First-principles data

With CCSD(T)//ωB97X-D3(BJ), we obtain for the gas-phase dissociative ionization e⁻ + BH3(py) → BH3⁺ + pyridine + 2 e⁻ (py: pyridine) (remark: not checked against measurements) a thermodynamic threshold energy at 0 K of 13.34 eV.
With PBE0-D3(BJ)//ωB97X-D3(BJ), we obtain for the gas-phase ion-pair dissociation e⁻ + B2Br4 → BBr2BBr⁺ + Br⁻ + e⁻ (parent molecule: diboron tetrabromide) (remark: not checked against measurements) a thermodynamic threshold energy at 0 K of 8.14 eV.
Calculations on the gas-phase dissociative electron attachment e⁻ + SiF3(OPh) → SiF2(OPh) + F⁻ with PBE0-D3(BJ)//ωB97X-D3(BJ) (remark: not checked against measurements) yield a thermodynamic threshold energy at 0 K of 3.52 eV.
Calculations on the gas-phase dissociative ionization e⁻ + SnF4(OMe2) → SnF4 + Me2O⁺ + 2 e⁻ with PBE0-D3(BJ)//ωB97X-D3(BJ) (remark: not checked against measurements) yield a thermodynamic threshold energy at 0 K of 10.42 eV.
With ωB97M-V//ωB97X-D3(BJ), we obtain for the gas-phase electron-impact dissociative ionization Hf(CF3)Cl3 + e⁻ → Cl⁺ + Hf(CF3)Cl2 + 2e⁻ (remark: not checked against measurements) a thermodynamic threshold energy at 0 K of 18.39 eV.
With B2GP-PLYP-D3(BJ)//ωB97X-D3(BJ), we obtain for the gas-phase dissociative ionization e⁻ + Ge(vinyl)4 → Ge(vinyl)3⁺ + C2H3 + 2 e⁻ (remark: not checked against measurements) a thermodynamic threshold energy at 0 K of 9.72 eV.
Calculations on the gas-phase dissociative ionization e⁻ + Ge(SH)2 → Ge(SH)⁺ + SH + 2 e⁻ with PBE0-D3(BJ)//ωB97X-D3(BJ) (remark: not checked against measurements) yield a thermodynamic threshold energy at 0 K of 10.66 eV.
With r²SCAN-D4//ωB97X-D3(BJ), we obtain for the gas-phase dissociative electron attachment e⁻ + MoCp2Cl → MoCpCl + Cp⁻ (remark: not checked against measurements) a thermodynamic threshold energy at 0 K of 1.73 eV.
With CCSD(T)//ωB97X-D3(BJ), we obtain for dissociative electron attachment to gas-phase Zr(O)H2 yielding O⁻ and ZrH2 (remark: not checked against measurements; some of this molecule's thresholds have a large triples correction) a thermodynamic threshold energy at 0 K of 6.70 eV.
With B2GP-PLYP-D3(BJ)//ωB97X-D3(BJ), we obtain for the gas-phase dissociative ionization e⁻ + Ti(CF3)(OMe)3 → Ti(CF3)(OMe)2 + OCH3⁺ (rearranged) + 2 e⁻ (remark: not checked against measurements) a thermodynamic threshold energy at 0 K of 11.49 eV.
Calculations on the gas-phase dissociative electron attachment e⁻ + SeMe(CF3) → Se(CF3)⁻ + CH3 with r²SCAN-D4//ωB97X-D3(BJ) (remark: not checked against measurements) yield a thermodynamic threshold energy at 0 K of -0.25 eV.
Calculations on the gas-phase dissociative electron attachment e⁻ + BH3(py) → BH2(py)⁻ + H (py: pyridine) with r²SCAN-D4//ωB97X-D3(BJ) (remark: not checked against measurements) yield a thermodynamic threshold energy at 0 K of 2.46 eV.
With r²SCAN-D4//ωB97X-D3(BJ), we obtain for the gas-phase electron-impact dissociative ionization IrO2Br + e⁻ → O⁺ + IrOBr + 2e⁻ (remark: not checked against measurements) a thermodynamic threshold energy at 0 K of 19.03 eV.
With r²SCAN-D4//ωB97X-D3(BJ), we obtain for the gas-phase dissociative electron attachment e⁻ + Nb(vinyl)Cl4 → NbCl4⁻ + C2H3 (remark: not checked against measurements) a thermodynamic threshold energy at 0 K of -0.43 eV.
With ωB97M-V//ωB97X-D3(BJ), we obtain for the gas-phase dissociative electron attachment e⁻ + GeH3(tBu) → GeH2(tBu)⁻ + H (remark: not checked against measurements) a thermodynamic threshold energy at 0 K of 1.98 eV.
With B2GP-PLYP-D3(BJ)//ωB97X-D3(BJ), we obtain for the gas-phase electron-impact dissociative ionization GeI4 + e⁻ → I⁺ + GeI3 + 2e⁻ (remark: not checked against measurements) a thermodynamic threshold energy at 0 K of 12.60 eV.
With B2GP-PLYP-D3(BJ)//ωB97X-D3(BJ), we obtain for dissociative electron attachment to gas-phase CrOCl2 yielding CrOCl⁻ + Cl (remark: not checked against measurements; spin-contaminated) a thermodynamic threshold energy at 0 K of 1.81 eV.
With ωB97M-V//ωB97X-D3(BJ), we obtain for the reaction CHF2CF2CHF2(g) + e⁻ → CHF2CF2CF2⁺(g) + H(g) + 2e⁻ (parent molecule: 1,1,2,2,3,3-hexafluoropropane) a thermodynamic threshold energy at 0 K of 13.12 eV.
Calculations on the gas-phase dissociative electron attachment e⁻ + ZnCl(NMe2) → ZnCl + NMe2⁻ with CCSD(T)//ωB97X-D3(BJ) (remark: not checked against measurements) yield a thermodynamic threshold energy at 0 K of 2.57 eV.
Calculations on the gas-phase dissociative electron attachment e⁻ + Ti(OMe)3(SMe) → Ti(OMe)2(SMe) + OCH3⁻ with ωB97M-V//ωB97X-D3(BJ) (remark: not checked against measurements) yield a thermodynamic threshold energy at 0 K of 2.43 eV.
Calculations on the gas-phase electron-impact dissociative ionization Nb(SiH3)Cl4 + e⁻ → SiH3⁺ + NbCl4 + 2e⁻ with r²SCAN-D4//ωB97X-D3(BJ) (remark: not checked against measurements) yield a thermodynamic threshold energy at 0 K of 9.71 eV.
Calculations on the reaction NbFCl4(g) + e⁻ → NbFCl3⁺(g) + Cl(g) + 2e⁻ with r²SCAN-D4//ωB97X-D3(BJ) (remark: not checked against measurements) yield a thermodynamic threshold energy at 0 K of 11.00 eV.
Calculations on the gas-phase dissociative ionization e⁻ + ZrCl4(thf) → ZrCl4⁺ + THF + 2 e⁻ (thf: tetrahydrofuran) with B2GP-PLYP-D3(BJ)//ωB97X-D3(BJ) (remark: not checked against measurements) yield a thermodynamic threshold energy at 0 K of 12.33 eV.
Calculations on dissociative electron attachment to gas-phase MgClI yielding Cl⁻ and MgI with B2GP-PLYP-D3(BJ)//ωB97X-D3(BJ) (remark: not checked against measurements) yield a thermodynamic threshold energy at 0 K of 1.10 eV.